reduced-density amorphous InGaZnO4 (ρ = 5.53 g cm⁻³), H atom (neighbours Ga at 1.65 Å (which has 3 O), In at 2.07 Å (5 O); nearest O at 2.77 and 2.79 Å) at an O vacancy holding one H (charge +1; as H on metal; the missing O was bonded to 3 In and 1 Ga; nearest metals Ga at 1.9 Å, In at 2.2 Å, In at 2.4 Å, In at 2.6 Å and Zn at 3.3 Å) | HSE06 on r2SCAN geometries (remark: such values missed their lab check, which had only other elements; a learned potential made the glass; includes a lasting rearrangement of the glass) | quadrupole coupling C_Q of ²H 0.065 MHz | field-gradient asymmetry η 0.28